Simulation summary

We ran r2SCAN on InLaGeO (space group P4/nmm, tetragonal) and found that its ρ_calc is 6.63 g/cm3, its cohesive energy of the solid is 5.01 eV per atom and its DOS at EF is 0.13 per eV per atom.

When TlKCl₂ (space group Fm-3m, cubic) is calculated with r2SCAN, the ρ_calc is 4.71 g/cm3, the energy relative to competing phases is 30 meV per atom and the cohesive energy of the solid is 3.06 eV per atom.